Crystal	Space group	Method	Remark	E<sub>mix</sub> (ref. TiSi<sub>2</sub> and HfSi<sub>2</sub>, both Fddd) [meV/atom]
orthorhombic HfTiSi<sub>4</sub>	F222	PW91	doubtful: it includes the strain energy of another functional's geometry	24.37